Experimentally, GaN (wurtzite, P63mc) has a hole mass of 0.68 m_e (in the basal plane, crystal-field split-off hole) and a hole mass of 0.3 m_e (along c, crystal-field split-off hole). Calculations on GaN (space group P42/mnm) with DFT (r2SCAN) yield a hole eff. mass (ab plane) of 1.1 m_0 and a m*h,∥c of 1.8 m_0.
Calculations on Sr2Ir4InGe3 (space group P-4m2) with DFT (r2SCAN) yield a DOS at the Fermi level (SOC included) of 0.42 per eV per atom.